At the SevenNet-l3i5 (machine-learned potential) level, Sc3HfSb2C2 (#156) shows a shear modulus (VRH average) of 47.67 GPa, an aggregate Young's modulus Y (VRH) of 124.1 GPa, a C11 of 170.9 GPa, a C12 of 84.17 GPa, a C13 of 66.61 GPa and a C33 of 162.1 GPa.
At the HSE06 level, TaNi4 (#87) shows a volume per atom of 11.7 A^3/atom.
According to PET-OMat-S (machine-learned potential), Cd3Zn3S4Te2 (#156) has a B0 of 50 GPa.
At the MS-B86bl level, RaSrSTe (#160) (+1% [0001] uniaxial strain) shows a computed Eg^dir of 2.563 eV.
At the PBEsol level, Ti2TaBi (#123) shows a formation energy of -0.14 eV/atom.
According to HISS, Cd3HgSb4AsP3 (#8) has a DOS within ~0.4 eV of EF of 0.324 states/eV per atom and an energy of mixing ΔE_mix (reference states: Cd3HgSb4As4 and Cd3HgSb4P4, both in space group R3m) of 2.668 meV atom⁻¹.
According to PBEsol, CaAg2Se2 (#139) has a volume per atom of 21.5 A^3/atom.
According to r2SCAN+D3(BJ), YAt3 (#63) has a hole effective mass (harmonic mean over directions) of 0.602 m_e.
According to LDA, YAgSn2S4 (#10) has a computed band gap of 0.33 eV.
According to PBEsol, BaSr2CaTe4 (#10) has a formation energy of -1.71 eV/atom.
According to HSE06+BSE, ScGa2AlO6 (C2/m) has a refractive index at 589 nm including excitonic effects of 2.063.
According to vdW-DF2, Sr2Mn2OSe2F2 (#139) has a volume per atom of 19.3 A^3/atom.
According to r2SCAN+rVV10, PbCdSe2 (#156) has a formation energy of -0.59 eV/atom.
According to AM05+U, Ca2BiSb2 (#71) has a DOS within ~0.2 eV of EF of 0.409 states/eV per atom.
According to r2SCAN, ScSn3C3N (Pm) (remark: without LO-TO splitting) has a maximum zone-center phonon frequency (no LO-TO splitting) of 652 1/cm.
At the r2SCAN level, TiC (#187) shows a crystal density of 4.625 g/cm3, an average distance from each atom to its closest neighbor of 2.210 Å, a length of lattice vector a of 3.040 Å, a lattice constant c of 2.686 Å and a C-site bond length averaged over the 6 nearest neighbours of 2.210 Å. As measured, TiC (Fm-3m) has a density of 4.9 g/cm³ (fibre).